InGaPAs [P3m1, #156] (+0.75% uniaxial strain along [0001]) was studied in PET-OMAD-S (machine-learned potential) (remark: without LO-TO splitting), where its highest optical phonon frequency at Γ equals 329 cm^-1.
In4SbP3 [P-43m] was studied in DFT (LDA) (remark: doubtful; without LO-TO splitting), where its highest optical phonon frequency at Γ equals 303 cm^-1.